crystal	case	theory	remark	anharmonic frequency (Morse estimate) [cm^-1]
(101) surface of α-cristobalite SiO₂ with 4.9 Q³ silanols/nm²	band of the O-H stretch of hydrogen-bonded OH bonded to Ge (one mode per cell) at the reacting site after the step Ge-O-H* + HfCl4 → Ge-O-HfCl3* + HCl (earlier: GeCl4 binds at O-H and loses Cl as HCl, then H2O replaces the grafted group's Cl with OH, releasing HCl (three times)), in-plane cell area of 1.6 nm²	r2SCAN+rVV10	such values missed their lab check in r2SCAN+rVV10; the product may have lower forms; rough for a hydrogen-bonded group	3022
β-Si₃N₄(0001) with 6.0 NH₂/nm² and 6.0 NH/nm²	band of the antisymmetric N-H stretch of weakly hydrogen-bonded NH2 bonded to Hf and Si (one mode per cell) at the reacting site after the step N-Hf(NH2)(NEtMe)2* + NH3 → N-Hf(NH2)2(NEtMe)* + HNEtMe (earlier: Hf(NEtMe)4 binds at N-H and loses NEtMe as HNEtMe, then NH3 replaces the grafted group's NEtMe with NH2, releasing HNEtMe), in-plane cell area of 1.5 nm²	r2SCAN+rVV10	such values missed their lab check in r2SCAN+rVV10; the product may have lower forms; rough for a hydrogen-bonded group	3378
AlN(10-10) passivated with one NH₂ group on every outermost Al and one H atom on every outermost N	band of the symmetric N-H stretch of weakly hydrogen-bonded NH2 bonded to Hf (one mode per cell) at the reacting site before the step N-H* + N-Hf(NH2)3* → (N)2Hf(NH2)2* + NH3 (earlier: HfCl4 binds at N-H and loses Cl as HCl, then NH3 replaces the grafted group's Cl with NH2, releasing HCl (three times)), in-plane cell area of 0.9 nm²	r2SCAN+rVV10	rough for a hydrogen-bonded group	3287